Computed values

crystal & symmetry & system & method & result \\
\hline
orthorhombic CaB₂S₄ & Cccm, no. 66 & - & HISS+SOC & computed smallest direct gap 3.770 eV \\
trigonal K₆O₂S & P3̄1m, no. 162 & at 6 gigapascals & GGA-PBEsol & computed smallest direct gap 1.732 eV \\
half-Heusler NbRuSb & F-43m & -3.6% biaxial strain in the (001) plane & GLLB-SC & computed smallest direct gap 1.582 eV \\
rhombohedral Mg₂Cd₃S₃Te₂ & R3m, no. 160 & - & revM06 & computed smallest direct gap 2.364 eV \\
ScAlO3 & R3c & - & CAM-B3LYP+SOC & computed smallest direct gap 10.10 eV \\
trigonal MgCa₂F₆ & P3̄1m, no. 162 & -1.5% uniaxial strain parallel to [0001] & HSE & computed smallest direct gap 9.008 eV \\
tetragonal ScAl₅N₆ & P4̄m2, no. 115 & (110) plane strained biaxially by +1.6%, remaining dimensions unchanged & evGW@r2SCAN & computed smallest direct gap 4.625 eV \\
trigonal Be₆S₅O & P31m, no. 157 & - & r²SCAN & computed smallest direct gap 4.185 eV \\
rhombohedral Mg₂Zn₃STe₄ & R3m, no. 160 & - & HISS & computed smallest direct gap 1.975 eV; hole mass (harmonic mean over directions) 0.344 m_e \\
tetragonal Zn₄S₂SeTe & I4̄2m, no. 121 & - & r2SCAN+rVV10 & computed smallest direct gap 1.803 eV \\
rhombohedral BeCdZn₂Te₄ & R3m, no. 160 & - & GGA-PBEsol & computed smallest direct gap 1.091 eV \\
orthorhombic TiGeO₄ & Pmn2₁, no. 31 & - & HSE & computed smallest direct gap 3.315 eV \\
tetragonal MgZn₂WN₄ & I4̄2m, no. 121 & - & GGA-PBEsol & computed smallest direct gap 2.249 eV \\
monoclinic Mg₂SnPbS₂Se₂ & Cm, no. 8 & +1% uniaxial strain parallel to [001] & WC & computed smallest direct gap 1.288 eV \\
tetragonal YScInN₃ & I4mm, no. 107 & +1.6% (001) biaxial strain & r²SCAN & computed smallest direct gap 1.130 eV \\
trigonal CsRbTeF₆ & P3, no. 143 & (0001) plane strained biaxially by +1%, remaining dimensions unchanged & vdW-DF3-opt1 & computed smallest direct gap 4.011 eV \\